DFT results

a-InGaZnO (In:Ga:Zn = 5:1:6), metal with a share of the trapped electrons at an O vacancy holding one H (charge -1; with two electrons trapped on metals) by r²SCAN (remark: such values missed their lab check, which had only other elements; a learned potential made the glass; most sites may ionize in a larger cell; some sites aren't minima in HSE06; some sites include a lasting rearrangement of the glass; most sites are probably less stable than at charge +1) → ¹¹⁵In C_Q magnitude (mean of 29 In sites) 263 MHz, lowest absolute value of C_Q(¹¹⁵In) across 29 sites occupied by indium 88 MHz, upper end of the range of ¹¹⁵In C_Q magnitudes at 29 indium sites 561 MHz, spread (1 s.d.) in the absolute value of the nuclear quadrupole coupling constant C_Q of ¹¹⁵In among 29 sites where the atom is indium 93 MHz, unsigned ¹¹⁵In QCC (C_Q), avg. of the 10 sites with In–O CN of 3 325 MHz, size of the quadrupole coupling C_Q of ¹¹⁵In, mean over the 5 sites where it's bonded to 3 O and 1 H 267 MHz